Simulation summary

compound & case & method & remark & result \\
\hline
Ta(HF)(NH)F4* dissociation into Ta(NH)F4* + HF* on the nitrogen-terminated (10-11) surface of ε-TaN & - & optB88-vdW//rev-vdW-DF2 & the same calculation in rev-vdW-DF2 missed its lab check; a bond is so stretched that an adsorbate may be little more than its pieces; freeing the products takes more than this barrier; no saddle was found on the path; a reactant or product has no intact minimum & energy of the proposed path's top above the adsorbed reactant 0.05 eV \\
wurtzite AlN with 4.17% Be and 4.17% Ge on the cation sublattice & 0 GPa, Al44Be2Ge2N48 quasirandom supercell, single configuration & r²SCAN+rVV10 & - & longitudinal sound speed along c at open circuit 10.98 km/s \\